Calculated properties

Q: What does r²SCAN give for Na3SrBiO5 (P-1)?
A: The relative mass loss Δm/m$_{0}$ for the first O$_{2}$ release step is 3.6 %.

Q: What does r²SCAN give for RhK$_{2}$Cs$_{2}$O$_{4}$ (#12)?
A: The relative mass loss Δm/m$_{0}$ for the first O$_{2}$ release step is 5.2 %.

Task: estimate the r²SCAN+U result for Fe$_{3}$O$_{4}$ (triiron tetraoxide) (#141) (species: O2, start: crystal).
Answer: relative mass loss Δm/m$_{0}$ for the first O$_{2}$ release step 27.6 %

Q: What does r²SCAN give for Ra$_{2}$Tl$_{2}$O$_{5}$ (#55)?
A: The relative mass loss Δm/m$_{0}$ for the first O$_{2}$ release step is 1.1 %.

Task: estimate the r²SCAN result for K$_{3}$V(O$_{2}$)$_{4}$ (potassium tetraperoxovanadate(V)) (#121).
Answer: relative mass loss Δm/m$_{0}$ for the first O$_{2}$ release step 13.5 %

Task: estimate the r²SCAN result for NaGdAg6O8 (Pm-3).
Answer: relative mass loss Δm/m$_{0}$ for the first O$_{2}$ release step 1.9 %

Q: What does r²SCAN give for BiCaBa$_{2}$O$_{6}$ (#225)?
A: The relative mass loss Δm/m$_{0}$ for the first O$_{2}$ release step is 1.3 %.

Task: estimate the r²SCAN result for PbLi$_{2}$K$_{2}$O$_{4}$ (#2).
Answer: relative mass loss Δm/m$_{0}$ for the first O$_{2}$ release step 2.9 %

Task: estimate the r²SCAN result for γ-dicobalt silicate.
Answer: relative mass loss Δm/m$_{0}$ for the first O$_{2}$ release step 15.2 %

Task: estimate the r²SCAN result for Cu$_{2}$As$_{2}$O$_{7}$ (copper diarsenate) (#15).
Answer: relative mass loss Δm/m$_{0}$ for the first O$_{2}$ release step 2.7 %

Task: estimate the r²SCAN result for Li3BO3 (P63/m).
Answer: relative mass loss Δm/m$_{0}$ for the first O$_{2}$ release step 33.5 %

Task: estimate the a search for the first decomposition (r²SCAN), in part estimated by learned potentials result for CaTlLiO$_{3}$ (#44).
Answer: relative mass loss Δm/m$_{0}$ for the first O$_{2}$ release step 1.6 %

Q: What does r²SCAN give for AgSrO$_{2}$ (#63)?
A: The relative mass loss Δm/m$_{0}$ for the first O$_{2}$ release step is 3.5 %.